First-principles data

Task: estimate the SOGGA result for a slab cut parallel to the (110) plane of YCaS<sub>2</sub> (about 11 Å thick ({100} on the underlying cubic axes)).
Answer: DOS within ~0.2 eV of E<sub>F</sub> 0.278 states/eV per atom

Q: What does HISS give for a (100) film of HfRhSi (about 13 Å thick, with Ti for the outermost Hf)?
A: The DOS within ~0.2 eV of E<sub>F</sub> is 0.290 states/eV per atom.

Q: What does HSE12s give for FeScSi in #129?
A: The DOS within ~0.2 eV of E<sub>F</sub> is 0.568 states/eV per atom.

Q: What does EV93 give for a slab cut parallel to the (100) plane of Ni<sub>3</sub>IrB<sub>2</sub> (about 11 Å thick ({111} on the underlying cubic axes), with Rh for the outermost Ir)?
A: The DOS within ~0.2 eV of E<sub>F</sub> is 0.523 states/eV per atom.